[HSE06 on r2SCAN+rVV10 geometries] w-ZnO:Ca with Ca at 25% of cation sites, (0001) film at +3% biaxial strain, one quasi-random Zn36Ca12O48 cell, lowest unconstrained path found for polarization reversal in 48 formula units (remark: not checked against measurements): energy barrier for polarization reversal = 31.6 meV per formula unit
[r2SCAN+rVV10] polar Pca2₁ HfO2 with cation-site La and anion-site H fractions of 6.25% and 3.12% respectively, stress-free, one quasi-random Hf30La2O62H2 cell, uniform polarization reversal through the tetragonal structure (remark: not checked against measurements; the tetragonal structure is distorted): energy barrier for polarization reversal = 86.4 meV per formula unit, energy of the switched state relative to the initial state, with the dopant sites unchanged = 41.1 meV per formula unit, P_sp (half the switching charge along c) = 48.6 μC/cm²
[r²SCAN] polar orthorhombic (Pca21) Hf0.25Zr0.75O2 with La on 12.5% of the cation sites and compensating vacancies on 3.12% of the O sites, stress-free, one quasi-random Zr21Hf7La4O62 cell, lowest unconstrained path found for polarization reversal in 32 formula units (remark: not checked against measurements; the polar phase is strongly distorted): energy barrier for polarization reversal = 58.9 meV per formula unit
[r2SCAN+rVV10] polar orthorhombic HfO2 (S.G. 29, Pca21), 3.12% O site vacancies, uncompensated, (001) film at +2% biaxial strain, Hf32O62 cell, lowest unconstrained path found for polarization reversal in 32 formula units (remark: not checked against measurements; the path passes a structure below both polar states; the saddle is unconfirmed; its saddle is one of uniform reversal; a path that begins at a vacancy wasn't tried): energy barrier for polarization reversal = 34.7 meV per formula unit
[r²SCAN] wurtzite AlN with 8.33% Mg and 8.33% Ti on the cation sublattice, (0001) film at +1% biaxial strain, one quasi-random Al40Mg4Ti4N48 cell, lowest unconstrained path found for polarization reversal in 48 formula units (remark: not checked against measurements): energy barrier for polarization reversal = 73.5 meV per formula unit
[r²SCAN] polar orthorhombic (Pca21) ZrO2 with Ba on 6.25% of the cation sites and W on 6.25% of the cation sites, stress-free, one quasi-random Zr28Ba2W2O64 cell, uniform polarization reversal with the polar and spacer layers swapping roles (remark: not checked against measurements): energy barrier for polarization reversal = 9.7 meV per formula unit, energy of the switched state relative to the initial state, with the dopant sites unchanged = -6.0 meV per formula unit, P_sp (half the switching charge along c) = 43.3 μC/cm²
[GGA-PBEsol] polar Pca2₁ HfO2 containing Gd on 6.25% of cation sites together with compensating O-site vacancies on 1.56% of O sites, (001) film at +1% biaxial strain, one quasi-random Hf30Gd2O63 cell, lowest unconstrained path found for polarization reversal in 32 formula units (remark: not checked against measurements; the path passes a structure below both polar states): energy barrier for polarization reversal = 19.8 meV per formula unit
[GGA-PBEsol] wurtzite AlN with 16.7% Mg and 16.7% Ge on the cation sublattice, stress-free, one quasi-random Al32Mg8Ge8N48 cell, lowest unconstrained path found for polarization reversal in 48 formula units (remark: not checked against measurements): energy barrier for polarization reversal = 79.3 meV per formula unit
[r2SCAN+rVV10] polar orthorhombic (Pca21) HfO2 with La on 6.25% of the cation sites and compensating vacancies on 1.56% of the O sites, (111) film at +2% biaxial strain, one quasi-random Hf30La2O63 cell, uniform polarization reversal with the polar and spacer layers swapping roles (remark: not checked against measurements; another path to the same state is lower): energy barrier for polarization reversal = 62.6 meV per formula unit
[r²SCAN] Y/Mo co-substituted Pca2₁ HfO2 (Y on 6.25% of cation sites, Mo on 3.12% of cation sites), stress-free, one quasi-random Hf29Y2MoO64 cell, lowest unconstrained path found for polarization reversal in 32 formula units (remark: not checked against measurements): energy barrier for polarization reversal = 46.2 meV per formula unit
[HSE06 on r2SCAN+rVV10 geometries] polar orthorhombic (Pca21) Hf0.5Zr0.5O2 with Ti on 12.5% of the cation sites, (001) film at 0% biaxial strain, one quasi-random Hf14Zr14Ti4O64 cell, uniform polarization reversal with oxygen crossing the cation planes, through Pbcm (remark: not checked against measurements): energy barrier for polarization reversal = 151.7 meV per formula unit
[r2SCAN+rVV10] HfO2 (Pca2₁) doped with Ce at 12.5% of the cation sublattice, (111) film at +2% biaxial strain, one quasi-random Hf28Ce4O64 cell, lowest unconstrained path found for polarization reversal in 32 formula units (remark: not checked against measurements): energy barrier for polarization reversal = 32.8 meV per formula unit
[LDA] HfO2 (Pca2₁) doped with Ti at 12.5% of the cation sublattice, (001) film at +2% biaxial strain, one quasi-random Hf28Ti4O64 cell, lowest unconstrained path found for polarization reversal in 32 formula units (remark: not checked against measurements; the path passes a structure below both polar states; its saddle is one of uniform reversal): energy barrier for polarization reversal = 3.4 meV per formula unit
[HSE06 on r2SCAN+rVV10 geometries] polar Pca2₁ HfO2 containing Er on 6.25% of cation sites together with compensating O-site vacancies on 1.56% of O sites, (111) film at -2% biaxial strain, one quasi-random Hf30Er2O63 cell, uniform polarization reversal with the polar and spacer layers swapping roles (remark: not checked against measurements): energy barrier for polarization reversal = 51.0 meV per formula unit
[GGA-PBEsol] nitrogen-doped polar orthorhombic ZrO2 (space group Pca2_1), N on 3.12% of anion sites, compensating V_O on 1.56% of O sites, (001) film at +2% biaxial strain, Zr32O61N2 cell, uniform polarization reversal with oxygen crossing the cation planes, through Pbcm (remark: not checked against measurements): energy barrier for polarization reversal = 154.8 meV per formula unit, energy of the switched state relative to the initial state, with the dopant sites unchanged = 15.6 meV per formula unit, P_sp (half the switching charge along c) = 68.7 μC/cm²
[LDA] wurtzite GaN with 12.5% Sr and 12.5% Ge on the cation sublattice, stress-free, one quasi-random Ga36Sr6Ge6N48 cell, lowest unconstrained path found for polarization reversal in 48 formula units (remark: not checked against measurements): energy barrier for polarization reversal = 93.3 meV per formula unit
[GGA-PBEsol] polar orthorhombic (Pca21) HfO2 with Y on 6.25% of the cation sites and Nb on 6.25% of the cation sites, (001) film at -2% biaxial strain, one quasi-random Hf28Y2Nb2O64 cell, uniform polarization reversal with the polar and spacer layers swapping roles (remark: not checked against measurements): energy barrier for polarization reversal = 67.7 meV per formula unit, energy of the switched state relative to the initial state, with the dopant sites unchanged = -1.4 meV per formula unit, P_sp (half the switching charge along c) = 60.2 μC/cm²
[HSE06 on r2SCAN+rVV10 geometries] polar orthorhombic (Pca21) ZrO2 with Y on 3.12% of the cation sites, Gd on 3.12% of the cation sites and compensating vacancies on 1.56% of the O sites, stress-free, one quasi-random Zr30YGdO63 cell, uniform polarization reversal with oxygen crossing the cation planes, through Pbcm (remark: not checked against measurements): energy barrier for polarization reversal = 161.7 meV per formula unit
[LDA] polar orthorhombic (Pca21) HfO2 with Ba on 6.25% of the cation sites and Mo on 6.25% of the cation sites, stress-free, one quasi-random Hf28Ba2Mo2O64 cell, uniform polarization reversal with oxygen crossing the cation planes, through Pbcm (remark: not checked against measurements): energy barrier for polarization reversal = 124.3 meV per formula unit, energy of the switched state relative to the initial state, with the dopant sites unchanged = 4.0 meV per formula unit, P_sp (half the switching charge along c) = 68.4 μC/cm²
[r2SCAN+rVV10] w-ZnO:Be with Be at 25% of cation sites, (0001) film at -3% biaxial strain, one quasi-random Zn36Be12O48 cell, lowest unconstrained path found for polarization reversal in 48 formula units (remark: not checked against measurements): energy barrier for polarization reversal = 51.7 meV per formula unit
[HSE06 on r2SCAN+rVV10 geometries] polar Pca2₁ ZrO2 containing La on 6.25% of cation sites together with compensating O-site vacancies on 1.56% of O sites, (111) film at 0% biaxial strain, one quasi-random Zr30La2O63 cell, lowest unconstrained path found for polarization reversal in 32 formula units (remark: not checked against measurements): energy barrier for polarization reversal = 25.7 meV per formula unit
[LDA] Al/W co-substituted Pca2₁ HfO2 (Al on 12.5% of cation sites, W on 6.25% of cation sites), stress-free, one quasi-random Hf26Al4W2O64 cell, uniform polarization reversal through the tetragonal structure (remark: not checked against measurements; probably an upper bound; the tetragonal structure is distorted): energy barrier for polarization reversal = 29.3 meV per formula unit
[r2SCAN+rVV10] polar Pca2₁ HfO2 containing Ca on 6.25% of cation sites together with compensating O-site vacancies on 3.12% of O sites, (111) film at -2% biaxial strain, one quasi-random Hf30Ca2O62 cell, uniform polarization reversal through the tetragonal structure (remark: not checked against measurements; the tetragonal structure is distorted): energy barrier for polarization reversal = 57.8 meV per formula unit, energy of the switched state relative to the initial state, with the dopant sites unchanged = 50.5 meV per formula unit, P_sp (half the switching charge along c) = 47.5 μC/cm², spontaneous polarization in the film thickness direction = 28.2 μC/cm²
[r2SCAN+rVV10] wurtzite Al0.75Sc0.25N with Ca on 2.08% of the cation sites and O on 2.08% of the anion sites, stress-free, one quasi-random Al35Sc12CaN47O cell, uniform polarization reversal through the layered hexagonal structure (remark: not checked against measurements): energy barrier for polarization reversal = 127.5 meV per formula unit, energy of the switched state relative to the initial state, with the dopant sites unchanged = 12.5 meV per formula unit, P_sp (half the switching charge along c) = 115.2 μC/cm²
[HSE06 on r2SCAN+rVV10 geometries] Sc/P co-substituted Pca2₁ HfO2 (Sc on 6.25% of cation sites, P on 6.25% of cation sites), stress-free, one quasi-random Hf28Sc2P2O64 cell, lowest unconstrained path found for polarization reversal in 32 formula units (remark: not checked against measurements; the path passes a structure below both polar states; its saddle is one of uniform reversal): energy barrier for polarization reversal = 25.1 meV per formula unit
[LDA] polar orthorhombic (Pca21) HfO2 with Ce on 6.25% of the cation sites, (001) film at +1% biaxial strain, one quasi-random Hf30Ce2O64 cell, uniform polarization reversal with oxygen crossing the cation planes, through Pbcm (remark: not checked against measurements): energy barrier for polarization reversal = 162.3 meV per formula unit, energy of the switched state relative to the initial state, with the dopant sites unchanged = -0.1 meV per formula unit, P_sp (half the switching charge along c) = 69.5 μC/cm²